Calculated properties

K2NaSb in F-43m by HSE06 → computed smallest direct gap 1.339 eV
Mg6NPSb2 in Fm-3m by WC → computed band gap 0.70 eV
Sn3SiGe4 in Cm, at 2 GPa by GFN1-xTB (tight binding) → lowest optical phonon at the zone centre (negative if imaginary) -34.81 cm⁻¹
FeRh2In in P4/mmm, -1.5% uniaxial strain along [100] by AM05 → density of states within about 0.2 eV of the Fermi level 0.959 states/eV per atom, mean Fermi velocity 2.130 10⁵ m/s, spin polarisation near the Fermi level -69.29 %, largest spin moment on one atom 3.184 μB
Rb$_{4}$IrO$_{4}$ in #12 by SCAN+rVV10 → largest spin moment on one atom 1.645 μB
T2-MgAl$_{2}$C$_{2}$ by HSE06 → computed band gap 2.52 eV
CaZn$_{2}$Ga$_{4}$ in #139 by r²SCAN → formation energy -0.20 eV/atom
NaGeAs in #160 by SevenNet-l3i5+D3(BJ) (machine-learned potential) → volume 22.8 Å³/atom